r²SCAN gives a Zn atom (bonded to 4 O; 3.59 Å from the defect) at interstitial H (charge +1; as a hydroxyl; nearest metals Zn at 2.4 Å, Zn at 2.5 Å, Zn at 2.5 Å, Zn at 2.6 Å and Zn at 2.6 Å) in amorphous In-Zn-O with In:Zn = 1:5 (remark: such values missed their lab check; a learned potential made the glass; includes a lasting rearrangement of the glass) a ⁶⁷Zn NQCC (C_Q) of 12.4 MHz and a quadrupolar asymmetry parameter ηQ of 0.40.
LAK on r2SCAN geometries gives a Zn atom (bonded to 3 O and 1 H; to 4 O without the defect; 1.83 Å from the defect) at an O vacancy holding one H (charge +1; as H on metal; the missing O was bonded to 4 Zn; nearest metals Zn at 1.9 Å, Zn at 1.9 Å, Zn at 2.4 Å, Zn at 3.1 Å and Zn at 3.2 Å) in amorphous In-Zn-O with In:Zn = 1:2 (remark: such values missed their lab check; a learned potential made the glass) a ⁶⁷Zn NQCC (C_Q) of -25.4 MHz.
LAK on r2SCAN geometries gives a Zn atom (bonded to 5 O; 2.66 Å from the defect) at an O vacancy (charge 0; the missing O was bonded to 2 In and 2 Zn; nearest metals In at 1.4 Å, Zn at 1.7 Å, In at 2.6 Å, Zn at 2.7 Å and Zn at 3.0 Å) in amorphous In-Zn oxide (In:Zn = 1:1) (remark: such values missed their lab check; a learned potential made the glass; it may ionize in a larger cell; the sign means little, as η is near 1) a ⁶⁷Zn NQCC (C_Q) of -15.5 MHz.
r2SCAN with semicore states gives a Zn atom (bonded to 4 O at 1.92 to 2.14 Å) in amorphous Ga-Zn-O with Ga:Zn = 1:1 (defect-free, quenched sample 4) (remark: such values missed their lab check; a learned potential made the glass) a ⁶⁷Zn NQCC (C_Q) of 32.5 MHz.
LAK on r2SCAN geometries predicts that a Zn atom (bonded to 4 O; 3.88 Å from the defect) at an O vacancy (charge 0; the missing O was bonded to 1 Ga and 3 Zn; nearest metals Zn at 1.7 Å, Zn at 1.8 Å, Zn at 1.9 Å, Ga at 3.0 Å and Zn at 3.2 Å) in amorphous Ga-Zn-O with Ga:Zn = 1:2 (remark: such values missed their lab check; a learned potential made the glass; includes a lasting rearrangement of the glass) has a ⁶⁷Zn NQCC (C_Q) of -18.3 MHz.
r²SCAN gives a Zn atom (bonded to 4 O; 2.20 Å from the defect) at an O vacancy (charge +2; the missing O was bonded to 1 In and 3 Zn; nearest metals Zn at 2.2 Å, Zn at 2.2 Å, In at 2.6 Å, Zn at 2.6 Å and Zn at 3.5 Å) in amorphous In-Zn oxide (In:Zn = 1:3) (remark: such values missed their lab check; a learned potential made the glass) a ⁶⁷Zn NQCC (C_Q) of 20.6 MHz and a quadrupolar asymmetry parameter ηQ of 0.14.
LAK on r2SCAN geometries gives a Zn atom (neighbours O at 1.83, 1.90 and 1.91 Å; nearest metal Ga at 2.82 Å; 2.56 Å from the defect) at an O vacancy (charge +2; the missing O was bonded to 4 Zn; nearest metals Zn at 2.5 Å, Zn at 2.6 Å, Zn at 2.6 Å, Zn at 2.9 Å and Zn at 3.0 Å) in amorphous InGaZnO_x (In/Ga/Zn molar ratio 5/1/6) (remark: such values missed their lab check; a learned potential made the glass) a ⁶⁷Zn NQCC (C_Q) of 51.4 MHz and a quadrupolar asymmetry parameter ηQ of 0.46.
LAK on r2SCAN geometries gives a Zn atom (bonded to 4 O; 3.58 Å from the defect) at an O vacancy with one H 2.7 Å away (charge -1; as H on metal; the missing O was bonded to 1 In, 1 Ga and 1 Zn; the metals nearest to the vacant site are In at 1.3 Å, Ga at 1.6 Å, Zn at 2.7 Å, In at 3.1 Å and Ga at 3.4 Å) in amorphous InGaZnO4 cooled from the melt at 270 K/ps (remark: such values missed their lab check; a learned potential made the glass; metals trap two of the electrons, and in HSE06 such forms are almost never as stable as charge +1) a ⁶⁷Zn NQCC (C_Q) of 26.5 MHz.